Simulation summary

orthorhombic Mo2SSe2Te (No. 31), neutral vacant Mo site (next to 3 S and 3 Se), 24-atom supercell
functional: HSE06
calculated HOMO-LUMO energy gap ΔEHL: 0.153 eV